[B3LYP-D4/C-PCM] the first intermediate in the aqueous cleavage of the Si-As bond of SiH2(OH)-AsH2 (a cluster model of arsenic-doped silicon) by water (helped by NH3), 3 further explicit waters, etchant at 1 mol/L, associative path; at this point: adduct: Si–As_LG distance (LG: leaving group) = 2.714 Å